collision theory for hard spheres 5 Å across run on gas-phase ligand exchange Ni(dmap)2 + AlH3 → NiH(dmap) + AlH2(dmap), dmap: 1-dimethylamino-2-propoxide (remark: not checked against measurements; no saddle was found, and the real rate may be far lower; needs a change of spin, so may be far slower; the pair may be trapped as a complex) finished: log10 k (upper bound, k in cm³ molecule⁻¹ s⁻¹, triplet path, high-pressure limit, 100 °C) = -9.4, log10 k (upper bound, k in cm³ molecule⁻¹ s⁻¹, triplet path, high-pressure limit, 200 °C) = -9.3, log10 k (upper bound, k in cm³ molecule⁻¹ s⁻¹, triplet path, high-pressure limit, 300 °C) = -9.3, log10 k (upper bound, k in cm³ molecule⁻¹ s⁻¹, triplet path, high-pressure limit, 400 °C) = -9.2
collision-limit rate theory on ωB97M-V//ωB97X-D3(BJ) run on gas-phase conversion of Nb(CH3O)3F2 to Nb(CH3O)4F via protonolysis by CH3OH with release of HF (remark: this method missed its lab check on rates; no saddle was found, and the real rate may be far lower; a second search found a slower path, over a saddle) finished: decadic logarithm of an upper limit on the reaction rate constant in cm³ per molecule per second at 100 °C in the high-pressure limit = -14.4, decadic logarithm of an upper limit on the reaction rate constant in cm³ per molecule per second at 200 °C in the high-pressure limit = -13.5, decadic logarithm of an upper limit on the reaction rate constant in cm³ per molecule per second at 300 °C in the high-pressure limit = -12.9, decadic logarithm of an upper limit on the reaction rate constant in cm³ per molecule per second at 400 °C in the high-pressure limit = -12.5
collision-limit rate theory on CCSD(T)//ωB97X-D3(BJ) run on gas-phase silyl group transfer between YCl3 and SiHCl3 producing Y(SiCl3)Cl2 and HCl (remark: not checked against measurements; no saddle was found, and the real rate may be far lower; a species has a lower isomer; an atom bridges the metal and another atom in the product) finished: decadic logarithm of an upper limit on the reaction rate constant in cm³ per molecule per second at 100 °C in the high-pressure limit = -30.6, decadic logarithm of an upper limit on the reaction rate constant in cm³ per molecule per second at 200 °C in the high-pressure limit = -26.3, decadic logarithm of an upper limit on the reaction rate constant in cm³ per molecule per second at 300 °C in the high-pressure limit = -23.4, decadic logarithm of an upper limit on the reaction rate constant in cm³ per molecule per second at 400 °C in the high-pressure limit = -21.4
collision-limit rate theory on PW6B95-D3(BJ)//ωB97X-D3(BJ) run on the gas-phase ligand exchange CoCl2 + Zn(C2H5)2 → Co(C2H5)Cl + Zn(C2H5)Cl (remark: not checked against measurements; no saddle was found, and the real rate may be far lower; the pair may be trapped as a complex) finished: decadic logarithm of an upper limit on the reaction rate constant in cm³ per molecule per second at 100 °C in the high-pressure limit = -9.6, decadic logarithm of an upper limit on the reaction rate constant in cm³ per molecule per second at 200 °C in the high-pressure limit = -9.6, decadic logarithm of an upper limit on the reaction rate constant in cm³ per molecule per second at 300 °C in the high-pressure limit = -9.5, decadic logarithm of an upper limit on the reaction rate constant in cm³ per molecule per second at 400 °C in the high-pressure limit = -9.5
collision-limit rate theory on r2SCAN-D4//ωB97X-D3(BJ) run on homogeneous gas reaction in which TaH2Cl3 and AlH3 swap ligands to yield TaH3Cl2 and AlH2Cl (remark: not checked against measurements; no saddle was found, and the real rate may be far lower; the pair may be trapped as a complex) finished: decadic logarithm of an upper limit on the reaction rate constant in cm³ per molecule per second at 100 °C in the high-pressure limit = -9.4, decadic logarithm of an upper limit on the reaction rate constant in cm³ per molecule per second at 200 °C in the high-pressure limit = -9.3, decadic logarithm of an upper limit on the reaction rate constant in cm³ per molecule per second at 300 °C in the high-pressure limit = -9.3, decadic logarithm of an upper limit on the reaction rate constant in cm³ per molecule per second at 400 °C in the high-pressure limit = -9.3
collision-limit rate theory on CCSD(T)//ωB97X-D3(BJ) run on gas-phase conversion of TaF5 to Ta(CH3S)F4 via protonolysis by CH3SH with release of HF (remark: the same calculation in ωB97M-V missed its lab check on rates; no saddle was found, and the real rate may be far lower) finished: decadic logarithm of an upper limit on the reaction rate constant in cm³ per molecule per second at 100 °C in the high-pressure limit = -18.4, decadic logarithm of an upper limit on the reaction rate constant in cm³ per molecule per second at 200 °C in the high-pressure limit = -16.6, decadic logarithm of an upper limit on the reaction rate constant in cm³ per molecule per second at 300 °C in the high-pressure limit = -15.4, decadic logarithm of an upper limit on the reaction rate constant in cm³ per molecule per second at 400 °C in the high-pressure limit = -14.5
collision-limit rate theory on ωB97M-V//ωB97X-D3(BJ) run on the gas-phase ligand exchange ScCl3 + Ga(CH3)3 → Sc(CH3)Cl2 + Ga(CH3)2Cl (remark: not checked against measurements; no saddle was found, and the real rate may be far lower) finished: decadic logarithm of an upper limit on the reaction rate constant in cm³ per molecule per second at 100 °C in the high-pressure limit = -17.2, decadic logarithm of an upper limit on the reaction rate constant in cm³ per molecule per second at 200 °C in the high-pressure limit = -15.3, decadic logarithm of an upper limit on the reaction rate constant in cm³ per molecule per second at 300 °C in the high-pressure limit = -14.0, decadic logarithm of an upper limit on the reaction rate constant in cm³ per molecule per second at 400 °C in the high-pressure limit = -13.1
collision theory for hard spheres 5 Å across run on gas-phase ligand exchange WO2Cl2 + Al(N(CH3)2)3 → WO2(N(CH3)2)Cl + Al(N(CH3)2)2Cl (remark: not checked against measurements; no saddle was found, and the real rate may be far lower; the pair may be trapped as a complex) finished: decadic logarithm of an upper limit on the reaction rate constant in cm³ per molecule per second at 100 °C in the high-pressure limit = -9.7, decadic logarithm of an upper limit on the reaction rate constant in cm³ per molecule per second at 200 °C in the high-pressure limit = -9.6, decadic logarithm of an upper limit on the reaction rate constant in cm³ per molecule per second at 300 °C in the high-pressure limit = -9.6, decadic logarithm of an upper limit on the reaction rate constant in cm³ per molecule per second at 400 °C in the high-pressure limit = -9.5